Simulation summary

According to r2SCAN meta-GGA, Hf3ZrPt12 [P4/mmm] has an imaginary part of the interband dielectric function at 3 eV of 31 and an imaginary part of the interband dielectric function at 5 eV of 10. According to r2SCAN meta-GGA, Ca₃PtZn₈ [R-3m] has an imaginary part of the interband dielectric function at 0.5 eV of 137, an imaginary part of the interband dielectric function at 0.75 eV of 64, an imaginary part of the interband dielectric function at 1 eV of 37, an imaginary part of the interband dielectric function at 1.25 eV of 24, an imaginary part of the interband dielectric function at 1.5 eV of 17 and an imaginary part of the interband dielectric function at 2 eV of 22. At the r2SCAN meta-GGA level, NiPdAl₂ [P4/mmm] shows an imaginary part of the interband dielectric function at 0.5 eV of 17, an imaginary part of the interband dielectric function at 0.75 eV of 7.5, an imaginary part of the interband dielectric function at 1 eV of 6.6, an imaginary part of the interband dielectric function at 1.25 eV of 3.2, an imaginary part of the interband dielectric function at 1.5 eV of 2.5 and an imaginary part of the interband dielectric function at 2 eV of 4.2. According to r2SCAN meta-GGA, HfCuIn [P6₃mc] has an imaginary part of the interband dielectric function at 3 eV of 17 and an imaginary part of the interband dielectric function at 5 eV of 13. At the r2SCAN meta-GGA level, MnNi₂AgN [P4/mmm] shows an imaginary part of the interband dielectric function at 3 eV of 10 and an imaginary part of the interband dielectric function at 5 eV of 9.2. At the r2SCAN meta-GGA level, Nb₁₅Ru [Pm-3m] shows an imaginary part of the interband dielectric function at 0.5 eV of 72, an imaginary part of the interband dielectric function at 0.75 eV of 32, an imaginary part of the interband dielectric function at 1 eV of 19, an imaginary part of the interband dielectric function at 1.25 eV of 20, an imaginary part of the interband dielectric function at 1.5 eV of 26 and an imaginary part of the interband dielectric function at 2 eV of 26. At the r2SCAN meta-GGA level, Sr2Pd4Sn3Si [P-4m2] shows an imaginary part of the interband dielectric function at 3 eV of 4.2 and an imaginary part of the interband dielectric function at 5 eV of 7.1. According to r2SCAN+rVV10, Ag3SF6 [Cmc21] has an imaginary part of the interband dielectric function at 0.5 eV of 0.00, an imaginary part of the interband dielectric function at 0.75 eV of 0.00, an imaginary part of the interband dielectric function at 1 eV of 0.00, an imaginary part of the interband dielectric function at 1.25 eV of 0.00, an imaginary part of the interband dielectric function at 1.5 eV of 0.00 and an imaginary part of the interband dielectric function at 2 eV of 0.36.